At the PET-OMAD-S (machine-learned potential) level, ordered GaAs0.6Sb0.4 (Cm) ((001) plane strained biaxially by -0.75%) shows an average volume per atom of 25 Å^3/atom.